Calculated properties

[r2SCAN ΔSCF on r2SCAN+rVV10 geometries] dried amorphous SiO2, with strained, exposed Si and 1.4 free OH per nm², C atom (bonded to 2 H, C and S) of intact adsorbed EtSH, coverage 0.69 per nm² (remark: its lab check passed, but had no case like this; one small patch, and a learned potential made the glass; the surface is metastable, as it has a lower form; at best metastable, as a reacted form is lower): C 1s binding energy (referenced to the vacuum level of the adsorbate-free surface, calibrated to one measured line) = 292.34 eV